{"formula": "alpha-Al2O3", "sg": "R-3c", "case": "Tc on Al's site, charge +3, spin 1/2, about C1 symmetry, nucleus: O with 1 Tc at 1.85 Å and 3 Al at 1.93 to 2.13 Å, 1.85 Å from the atom with the most spin", "xc": "HSE06", "¹⁷O A-tensor eigenvalue of smallest magnitude [MHz]": 10.6, "¹⁷O HFC principal value Aii (second largest in magnitude) [MHz]": 14.8, "¹⁷O HFC principal value Aii (greatest in magnitude) [MHz]": -44.8, "core-polarisation term of the isotropic ¹⁷O HFCC [MHz]": 13.4}
{"formula": "polar orthorhombic HfO2", "sg": "No. 29", "case": "V_O–Mg_Hf pair, charge +1, spin 1/2, on the O site with 3 Hf at a mean 2.10 Å, about C1 symmetry, nucleus: O with 4 Hf at 2.14 to 2.21 Å, 2.69 Å from the atom with the most spin", "xc": "HSE06", "remark": "this charge is never the stable one; the electron may be partly the host's own", "¹⁷O A-tensor eigenvalue of smallest magnitude [MHz]": 0.16, "¹⁷O HFC principal value Aii (second largest in magnitude) [MHz]": 0.20, "¹⁷O HFC principal value Aii (greatest in magnitude) [MHz]": -13.6, "core-polarisation term of the isotropic ¹⁷O HFCC [MHz]": 3.55}